Within r2SCAN, the Ta-W compound Ta$_6$W (R$\bar{3}$, #148) is found to have a stiffness coefficient c$_{15}$ of -3.6 GPa.

Within r2SCAN, the scandium rhodium arsenide Sc$_3$Rh$_4$As$_4$ (Immm, #71) is found to have a stiffness coefficient c$_{11}$ of 240 GPa, a stiffness coefficient c$_{12}$ of 110 GPa, a stiffness coefficient c$_{13}$ of 110 GPa, a stiffness coefficient c$_{22}$ of 274 GPa, a stiffness coefficient c$_{23}$ of 97.1 GPa and a stiffness coefficient c$_{33}$ of 279 GPa.

the zirconium vanadium fluoride ZrV$_2$F$_8$ (C2/m, #12) was studied in r2SCAN+U, where its stiffness coefficient c$_{44}$ equals 21.1 GPa, its stiffness coefficient c$_{55}$ equals 13.4 GPa, its stiffness coefficient c$_{66}$ equals 15.6 GPa, its stiffness coefficient c$_{15}$ equals -20.6 GPa, its stiffness coefficient c$_{25}$ equals 5.2 GPa and its stiffness coefficient c$_{35}$ equals -8.2 GPa.

Within r2SCAN, the copper vanadium oxide CuVO$_3$ (Cm, #8) is found to have a stiffness coefficient c$_{46}$ of -10.0 GPa.

F1 O4 P1 V1 (P$\bar{1}$, #2) was studied in r2SCAN+U, where its stiffness coefficient c$_{24}$ equals -2.0 GPa, its stiffness coefficient c$_{25}$ equals -11.6 GPa, its stiffness coefficient c$_{26}$ equals -10.6 GPa, its stiffness coefficient c$_{34}$ equals 22.7 GPa, its stiffness coefficient c$_{35}$ equals -5.0 GPa and its stiffness coefficient c$_{36}$ equals 10.3 GPa.

the Pt-Al compound Pt$_8$Al$_{21}$ (I4$_1$/a, #88) was studied in r2SCAN, where its stiffness coefficient c$_{16}$ equals 1.9 GPa.

the lanthanum ruthenium selenide La$_5$RuSe$_4$ (I4/m, #87) was studied in r2SCAN+rVV10, where its stiffness coefficient c$_{11}$ equals 138 GPa, its stiffness coefficient c$_{12}$ equals 47.7 GPa, its stiffness coefficient c$_{13}$ equals 25.2 GPa, its stiffness coefficient c$_{33}$ equals 107 GPa, its stiffness coefficient c$_{44}$ equals 23.1 GPa and its stiffness coefficient c$_{66}$ equals 34.7 GPa.

C2H4NaO6P (P2/c) was studied in r2SCAN+rVV10, where its stiffness coefficient c$_{44}$ equals 19.5 GPa, its stiffness coefficient c$_{55}$ equals 28.8 GPa, its stiffness coefficient c$_{66}$ equals 20.8 GPa, its stiffness coefficient c$_{15}$ equals 8.7 GPa, its stiffness coefficient c$_{25}$ equals -1.3 GPa and its stiffness coefficient c$_{35}$ equals 13.8 GPa.

Within r2SCAN+U, Al2 Fe1 O8 Te1 (Cmmm, #65) is found to have a stiffness coefficient c$_{44}$ of 160 GPa, a stiffness coefficient c$_{55}$ of 153 GPa and a stiffness coefficient c$_{66}$ of 67.5 GPa.

Al1 Co2 Rh2 Ti2 Zn1 (P$\bar{4}$m2, #115) was studied in r2SCAN, where its stiffness coefficient c$_{11}$ equals 313 GPa, its stiffness coefficient c$_{12}$ equals 90.8 GPa, its stiffness coefficient c$_{13}$ equals 154 GPa, its stiffness coefficient c$_{33}$ equals 249 GPa, its stiffness coefficient c$_{44}$ equals 114 GPa and its stiffness coefficient c$_{66}$ equals 48.8 GPa.

Within r2SCAN, Sc4SiTeSe2 (P2/m) is found to have a stiffness coefficient c$_{46}$ of 17.3 GPa.

Within r2SCAN, the Sc-Ru-Sn compound Sc$_4$Ru$_2$Sn$_5$ (P2/m, #10) is found to have a stiffness coefficient c$_{11}$ of 151 GPa, a stiffness coefficient c$_{12}$ of 42.1 GPa, a stiffness coefficient c$_{13}$ of 55.4 GPa, a stiffness coefficient c$_{22}$ of 141 GPa, a stiffness coefficient c$_{23}$ of 55.7 GPa and a stiffness coefficient c$_{33}$ of 146 GPa.